Computed values

At the PBE0-D3(BJ)//ωB97X-D3(BJ) level, the gas-phase ion-pair formation e⁻ + Co(OMe) → Co⁺ + OCH3⁻ + e⁻ (remark: not checked against measurements; a ground state's spin is unsure) shows a 0 K thermochemical limit for the reaction of 9.03 eV.